DFT results

Task: estimate the PBEsol result for Sn3Ge5 (I-42m) (remark: doubtful: the cell and its end members may not have kept one structure).
Answer: alloy formation energy referenced to the I41/amd phases of tin and germanium 33.27 meV atom⁻¹